First-principles data

Q: What does RPBE give for intergranular diffusion of Cl along the Σ5 (001) twist grain boundary of fcc Ir (remark: the same calculation in r2SCAN missed its lab check; may depend on the cell's width)?
A: The E$_{m}$(Cl_i) along [310], interstitial or interstitialcy is 1.96 eV and the E$_{m}$(Cl_i) along [-130], interstitial or interstitialcy is 1.96 eV.